Calculated properties

According to G0W0@ωB97X-D3(BJ)//ωB97X-D3(BJ), gaseous VCpF (name: (cyclopentadienyl)fluorovanadium) (remark: not checked against measurements) has a vertical ionization energy from occupied level 13 (counted from the HOMO, degenerate levels as one) of 23.1 eV, a vertical ionization energy from occupied level 14 (counted from the HOMO, degenerate levels as one) of 27.5 eV and a vertical ionization energy from occupied level 15 (counted from the HOMO, degenerate levels as one) of 34.1 eV. According to G0W0@ωB97X-D3(BJ)//ωB97X-D3(BJ), gaseous Ti(OEt)3 (name: triethoxotitanium) (remark: not checked against measurements) has a vertical ionization energy from occupied level 13 (counted from the HOMO, degenerate levels as one) of 20.0 eV, a vertical ionization energy from occupied level 14 (counted from the HOMO, degenerate levels as one) of 20.1 eV, a vertical ionization energy from occupied level 15 (counted from the HOMO, degenerate levels as one) of 23.7 eV and a vertical ionization energy from occupied level 16 (counted from the HOMO, degenerate levels as one) of 29.8 eV. At the G0W0@ωB97X-D3(BJ)//ωB97X-D3(BJ) level, gaseous ClF4 (name: chlorine tetrafluoride) (remark: not checked against measurements) shows a vertical ionization energy from occupied level 13 (counted from the HOMO, degenerate levels as one) of 21.2 eV, a vertical ionization energy from occupied level 14 (counted from the HOMO, degenerate levels as one) of 28.2 eV, a vertical ionization energy from occupied level 15 (counted from the HOMO, degenerate levels as one) of 28.8 eV, a vertical ionization energy from occupied level 16 (counted from the HOMO, degenerate levels as one) of 37.1 eV, a vertical ionization energy from occupied level 17 (counted from the HOMO, degenerate levels as one) of 38.0 eV and a vertical ionization energy from occupied level 18 (counted from the HOMO, degenerate levels as one) of 39.9 eV. According to G0W0@ωB97X-D3(BJ)//ωB97X-D3(BJ), gaseous PFCl (name: chlorofluorophosphorus) (remark: not checked against measurements) has a vertical ionization energy from occupied level 13 (counted from the HOMO, degenerate levels as one) of 21.1 eV, a vertical ionization energy from occupied level 14 (counted from the HOMO, degenerate levels as one) of 26.4 eV and a vertical ionization energy from occupied level 15 (counted from the HOMO, degenerate levels as one) of 38.3 eV. According to G0W0@ωB97X-D3(BJ)//ωB97X-D3(BJ), gaseous SnCl2(NH2) (name: amidodichlorotin) (remark: not checked against measurements) has a vertical ionization energy from occupied level 13 (counted from the HOMO, degenerate levels as one) of 16.8 eV, a vertical ionization energy from occupied level 14 (counted from the HOMO, degenerate levels as one) of 17.0 eV, a vertical ionization energy from occupied level 15 (counted from the HOMO, degenerate levels as one) of 24.5 eV, a vertical ionization energy from occupied level 16 (counted from the HOMO, degenerate levels as one) of 24.9 eV and a vertical ionization energy from occupied level 17 (counted from the HOMO, degenerate levels as one) of 26.9 eV. According to G0W0@ωB97X-D3(BJ)//ωB97X-D3(BJ), gaseous CrO2(OH)(OiPr) (name: hydroxo(isopropoxo)dioxochromium) (remark: not checked against measurements) has a vertical ionization energy from occupied level 13 (counted from the HOMO, degenerate levels as one) of 15.0 eV, a vertical ionization energy from occupied level 14 (counted from the HOMO, degenerate levels as one) of 15.5 eV, a vertical ionization energy from occupied level 15 (counted from the HOMO, degenerate levels as one) of 16.0 eV, a vertical ionization energy from occupied level 16 (counted from the HOMO, degenerate levels as one) of 17.0 eV, a vertical ionization energy from occupied level 17 (counted from the HOMO, degenerate levels as one) of 17.3 eV and a vertical ionization energy from occupied level 18 (counted from the HOMO, degenerate levels as one) of 19.8 eV. At the G0W0@ωB97X-D3(BJ)//ωB97X-D3(BJ) level, gaseous InCl2(PH3) (name: dichloro(phosphine)indium) (remark: not checked against measurements) shows a vertical ionization energy from occupied level 13 (counted from the HOMO, degenerate levels as one) of 22.4 eV, a vertical ionization energy from occupied level 14 (counted from the HOMO, degenerate levels as one) of 23.3 eV, a vertical ionization energy from occupied level 15 (counted from the HOMO, degenerate levels as one) of 23.8 eV, a vertical ionization energy from occupied level 16 (counted from the HOMO, degenerate levels as one) of 24.9 eV, a vertical ionization energy from occupied level 17 (counted from the HOMO, degenerate levels as one) of 24.9 eV and a vertical ionization energy from occupied level 18 (counted from the HOMO, degenerate levels as one) of 25.1 eV. According to G0W0@ωB97X-D3(BJ)//ωB97X-D3(BJ), gaseous WH2Cl4 (name: tetrachlorodihydridotungsten) (remark: not checked against measurements) has a vertical ionization energy from occupied level 13 (counted from the HOMO, degenerate levels as one) of 25.9 eV. At the G0W0@ωB97X-D3(BJ)//ωB97X-D3(BJ) level, gaseous HfEt(NMe2)3 (name: tris(dimethylamido)(ethyl)hafnium) (remark: not checked against measurements) shows a vertical ionization energy from occupied level 13 (counted from the HOMO, degenerate levels as one) of 19.1 eV, a vertical ionization energy from occupied level 14 (counted from the HOMO, degenerate levels as one) of 19.8 eV, a vertical ionization energy from occupied level 15 (counted from the HOMO, degenerate levels as one) of 22.8 eV, a vertical ionization energy from occupied level 16 (counted from the HOMO, degenerate levels as one) of 26.9 eV and a vertical ionization energy from occupied level 17 (counted from the HOMO, degenerate levels as one) of 39.1 eV. At the G0W0@ωB97X-D3(BJ)//ωB97X-D3(BJ) level, gaseous Zr(OMe)3(SMe) (name: (methanethiolato)trimethoxozirconium) (remark: not checked against measurements) shows a vertical ionization energy from occupied level 13 (counted from the HOMO, degenerate levels as one) of 21.9 eV, a vertical ionization energy from occupied level 14 (counted from the HOMO, degenerate levels as one) of 23.6 eV, a vertical ionization energy from occupied level 15 (counted from the HOMO, degenerate levels as one) of 29.9 eV and a vertical ionization energy from occupied level 16 (counted from the HOMO, degenerate levels as one) of 37.1 eV. At the G0W0@ωB97X-D3(BJ)//ωB97X-D3(BJ) level, gaseous CrO2F (name: fluorodioxochromium) (remark: not checked against measurements) shows a vertical ionization energy from occupied level 13 (counted from the HOMO, degenerate levels as one) of 16.9 eV, a vertical ionization energy from occupied level 14 (counted from the HOMO, degenerate levels as one) of 29.6 eV, a vertical ionization energy from occupied level 15 (counted from the HOMO, degenerate levels as one) of 30.1 eV and a vertical ionization energy from occupied level 16 (counted from the HOMO, degenerate levels as one) of 36.6 eV.